Simulation summary

## beta-Si3N4 (space group P63/m), Mg on Si's site next to Si on N's site, on the N site with 3 Si neighbours at a mean 1.73 Å, net spin 0 μB at charge +1 and 1 μB at charge 0
HISS results
remark: this method missed its lab check
charge-state transition level (+/0) referenced to the VBM: 3.47 eV
charge-state transition level (+/0) under the CBM: 3.16 eV

## wurtzite ZnO, Si atom occupying a Zn lattice site paired with a missing O atom, spin-polarized, total moment 1 μB at charge state +3 and 0 μB at charge state +2
DD-r2SCAN results
remark: one charge is never the lowest (negative U); the pair isn't bound at some charges
charge-state transition level (3+/2+) referenced to the VBM: 1.74 eV
charge-state transition level (3+/2+) under the CBM: 1.61 eV

## diamond cubic Si (space group Fd-3m), C on Si's site next to C on Si's site, net spin 0 μB at charge 0 and 1 μB at charge -1
DD-r2SCAN results
remark: the spin is unsure; may be a broken-symmetry spin state; the pair isn't bound at some charges
charge-state transition level (0/-) referenced to the VBM: 0.56 eV
charge-state transition level (0/-) under the CBM: 0.59 eV

## rutile SnO$_2$ (space group P4$_2$/mnm), Mo atom occupying a Sn lattice site, spin-polarized, total moment 0 μB at charge state +2 and 1 μB at charge state +1
DD-r2SCAN results
charge-state transition level (2+/+) referenced to the VBM: 1.58 eV
charge-state transition level (2+/+) under the CBM: 2.41 eV

## Ga1 In1 O4 Zn1 (space group P2/m), N atom occupying an O lattice site paired with antisite Zn on the Ga sublattice, ordered-cation cell, O site, neighbours 1 Ga + 3 In, d$_{avg}$ = 2.15 Å, M = 1 μB (q = +3), M = 2 μB (q = +2), metastable at q = +2
r2SCAN results
remark: it has rearranged away from the named sites; an unsure charge correction; this method missed its lab check
charge-state transition level (3+/2+) referenced to the VBM: 1.76 eV
charge-state transition level (3+/2+) under the CBM: 0.03 eV

## monoclinic HfO$_2$, S atom occupying an O lattice site paired with a Sc atom occupying a Hf lattice site, charge-state-specific ground-state geometry
HSE06 results
remark: not checked against measurements
charge-state transition level (+/-) referenced to the VBM: 2.37 eV
pressure derivative of the (+1/-1) level position above the valence-band maximum: 0 meV/GPa
pressure coefficient of E$_C$ − ε(+1/-1): 1 meV/GPa

## Al4 As1 Sb3 (space group P$\bar{4}$3m), Ti interstitial, alloy with ordered site occupancies
HSE06 results
remark: a lower state may be missing; spin-orbit coupling matters here, and is left out; less sure for a partly filled d or f shell; this method missed its lab check
charge-state transition level (2+/+) referenced to the VBM: 0.43 eV
charge-state transition level (2+/+) under the CBM: 0.99 eV

## α-Bi$_2$Te$_3$, Sr atom occupying a Bi lattice site
DD-RSH-CAM + a hydrogenic model with r2SCAN's band mass results
remark: spin-orbit coupling matters here, and is left out; this method missed its lab check
charge-state transition level (0/-) referenced to the VBM: 0.00 eV
charge-state transition level (0/-) under the CBM: 0.70 eV

## wurtzite BeO (space group P63mc), interstitial Ag
HSE06 results
remark: a lower state may be missing; the carriers may be the host's own; less sure for a partly filled d or f shell; a charge may not be stable; the host's gap may be too narrow; this method missed its lab check
charge-state transition level (3+/2+) referenced to the VBM: 0.09 eV
charge-state transition level (3+/2+) under the CBM: 9.47 eV

## MgAl$_2$O$_4$ spinel (space group Fd$\bar{3}$m), Sb atom occupying an Al lattice site
r2SCAN with HSE06 band edges results
remark: an unsure finite-size correction; the host's gap may be too narrow
charge-state transition level (2+/0) referenced to the VBM: 4.09 eV
charge-state transition level (2+/0) under the CBM: 3.09 eV

## Al1 As8 Ga7 (space group F$\bar{4}$3m), B interstitial, alloy with ordered site occupancies
DD-RSH-CAM results
remark: a lower state may be missing; spin-orbit coupling matters here, and is left out; a charge may not be stable; the guest may have taken a host atom's site; this method missed its lab check
charge-state transition level (3+/+) referenced to the VBM: 0.05 eV
charge-state transition level (3+/+) under the CBM: 1.66 eV

## Hf1 O4 Zr1 (space group P2$_1$), Ag atom occupying a Hf lattice site, alloy with ordered site occupancies
DD-RSH-CAM results
remark: less sure for a partly filled d or f shell
charge-state transition level (+/0) referenced to the VBM: 1.35 eV
charge-state transition level (+/0) under the CBM: 5.37 eV
charge-state transition level (0/-) referenced to the VBM: 1.82 eV
charge-state transition level (0/-) under the CBM: 4.90 eV
charge-state transition level (-/2-) referenced to the VBM: 2.07 eV
charge-state transition level (-/2-) under the CBM: 4.65 eV

## c-In$_2$O$_3$, N atom occupying an O lattice site, spin-polarized, total moment 0 μB at charge state +5 and 1 μB at charge state +4
HISS results
remark: it has rearranged away from the named sites; an unsure charge correction; the same atoms are lower as another defect; the host itself traps this carrier about as well; this method missed its lab check
charge-state transition level (5+/4+) referenced to the VBM: 0.54 eV
charge-state transition level (5+/4+) under the CBM: 3.00 eV

## monoclinic Ga$_2$O$_3$, Li atom occupying a Ga lattice site paired with a missing O atom, 6 O around the Ga site (mean 2.00 Å) and 3 Ga around the O site (mean 1.87 Å), M = 1 μ_B for charge -1, 0 μ_B for charge -2, charge -1 in its metastable form
r2SCAN results
remark: one charge is never the lowest (negative U); this method missed its lab check
charge-state transition level (-/2-) referenced to the VBM: 1.72 eV
charge-state transition level (-/2-) under the CBM: 1.30 eV

## rhombohedral YOF (space group R-3m), Co on Y's site
HSE06 results
remark: less sure for a partly filled d or f shell; a charge may not be stable; the carriers may be the host's own; the host's gap may be too narrow; this method missed its lab check
charge-state transition level (2-/3-) referenced to the VBM: 6.41 eV
charge-state transition level (2-/3-) under the CBM: 0.23 eV

## cubic BAs, Pt atom occupying a B lattice site
HSE06 results
remark: spin-orbit coupling matters here, and is left out; less sure for a partly filled d or f shell
charge-state transition level (+/0) referenced to the VBM: 0.56 eV
charge-state transition level (+/0) under the CBM: 1.27 eV
charge-state transition level (0/-) referenced to the VBM: 1.20 eV
charge-state transition level (0/-) under the CBM: 0.63 eV

## rhombohedral LaAlO3 (space group R-3c), N on O's site next to Si on Al's site, in its lowest form at each charge
r2SCAN results
remark: not checked against measurements
charge-state transition level (+/0) referenced to the VBM: 1.04 eV

## zinc-blende InP, Fe atom occupying an In lattice site, charge-state-specific ground-state geometry
HSE06 results
charge-state transition level (0/-) referenced to the VBM: 0.59 eV
pressure derivative of the (0/-1) level position above the valence-band maximum: 10 meV/GPa
pressure coefficient of E$_C$ − ε(0/-1): 79 meV/GPa
measured: InP (F-43m): defect level above the valence band = 0.7 eV (for Fe, deep acceptor)

## cubic Sc$_2$O$_3$, Zr atom occupying a Sc lattice site, Sc site, CN = 6 (O), d$_{avg}$ = 2.12 Å, M = 1 μB (q = 0), 0 μB (q = -1)
r2SCAN results
remark: one charge is never the lowest (negative U); this method missed its lab check
charge-state transition level (0/-) referenced to the VBM: 4.38 eV
charge-state transition level (0/-) under the CBM: 0.05 eV

## Pt atom inserted into amorphous HfO$_2$, average of the lowest-energy sites of the cells
DD-PBE0 on r2SCAN geometries results
remark: not checked against measurements; a learned potential made the glass
charge-state transition level (4+/2+) referenced to the VBM: 1.61 eV
charge-state transition level (2+/0) referenced to the VBM: 2.98 eV
charge-state transition level (0/-) referenced to the VBM: 4.84 eV

## galena (PbS) (space group Fm-3m), Ge on S's site
DD-RSH-CAM results
remark: spin-orbit coupling matters here, and is left out; a lower state may be missing; this method missed its lab check
charge-state transition level (-/2-) referenced to the VBM: 0.10 eV
charge-state transition level (-/2-) under the CBM: 0.49 eV

## monoclinic As2Se3 (space group P21/c), interstitial Al
r2SCAN+rVV10 with HSE06 band edges results
remark: a lower state may be missing
charge-state transition level (+/-) referenced to the VBM: 1.15 eV
charge-state transition level (+/-) under the CBM: 0.84 eV

## Ru on W's site beside an adatom of H in free-standing monolayer 2H-WSe2
r2SCAN+rVV10 + spin-orbit coupling results
remark: the same atoms are lower as another defect; such values missed their lab check
charge-state transition level (+/0) referenced to the VBM: 0.37 eV
charge-state transition level (+/0) under the CBM: 1.05 eV
ε(+1/0) vs. vacuum: -4.72 eV
charge-state transition level (0/-) referenced to the VBM: 1.15 eV
charge-state transition level (0/-) under the CBM: 0.26 eV
ε(0/-1) vs. vacuum: -3.94 eV

## Se on S's site in free-standing monolayer SnS (puckered)
r2SCAN+rVV10 results
remark: an unsure charge correction; such values missed their lab check
charge-state transition level (0/2-) referenced to the VBM: 2.20 eV
charge-state transition level (0/2-) under the CBM: -0.33 eV
ε(0/-2) vs. vacuum: -2.75 eV
charge-state transition level (2+/0) referenced to the VBM: -0.31 eV
charge-state transition level (2+/0) under the CBM: 2.18 eV
ε(+2/0) vs. vacuum: -5.26 eV